Calculated properties

1. tetragonal NiPt5Be (space group P4/mmm, No. 123): r2SCAN meta-GGA mass per unit volume 17.61 g/cm³, energy relative to competing phases 104 meV/atom, atomisation energy per atom 5.47 eV atom⁻¹, density of states at the Fermi energy 0.98 per eV per atom
2. TlBa2SbO6 (space group I4/m): r2SCAN meta-GGA magnetic moment per atom 0.00 μB/atom
3. orthorhombic BaCaThO4 (space group Pmc21, No. 26): r2SCAN meta-GGA volume 17.2 Å³ per atom
4. orthorhombic K2NaInAs2 (space group Ibam, No. 72): r²SCAN+rVV10 bulk modulus B_0 25 GPa